B1WC gives the point defect S_O (4-fold site) in Ba2CaMoO6 (C2/m, #12) (sublattice concentration 1/18) a calculated widest band gap in the vicinity of the Fermi level of 2.669 eV and a calculated energy gap between occupied and unoccupied states of 2.669 eV.
LAK predicts that the point defect Ga_Hg in cinnabar (HgS) (sublattice concentration 1/12) has a calculated widest band gap in the vicinity of the Fermi level of 0.576 eV and a calculated energy gap between occupied and unoccupied states of 0.000 eV. As measured, undoped HgS (P3121) has a band gap of 2.0 eV (red form).
LDA predicts that the point defect Pb_Ge in F2Ge (P212121, #19) (sublattice concentration 1/8) has a calculated widest band gap in the vicinity of the Fermi level of 3.830 eV and a calculated energy gap between occupied and unoccupied states of 3.830 eV.
r2SCAN predicts that Te substituting for S (6-fold site) in BaMg2S3 (Immm) (1 in 27) has a calculated widest band gap in the vicinity of the Fermi level of 2.265 eV and a calculated energy gap between occupied and unoccupied states of 2.265 eV.